According to r2SCAN, substitutional hafnium on the lanthanum site (next to 6 La, 2 Mg and 6 Zn) in Zn3La4Mg [#47] (1 in every 16 substituted) has a substitution energy of 0.95 eV.

According to BEEF-vdW, substitutional mercury on the copper site in Cu2LuO4 [#88] (1 in every 8 substituted) (remark: doubtful: it includes the strain energy of another functional's geometry) has a substitution energy of 1.82 eV.

At the r²SCAN+rVV10 level, substitutional lithium on the scandium site in zircon scandium vanadate (1 in every 6 substituted) shows a substitution energy of 9.99 eV.

According to r²SCAN+SOC, substitutional antimony on the selenium site (site 1 of 2) in InScSe2 [#160] (1 in every 26 substituted) (remark: doubtful: it includes the strain energy of another functional's geometry) has a substitution energy of 2.06 eV.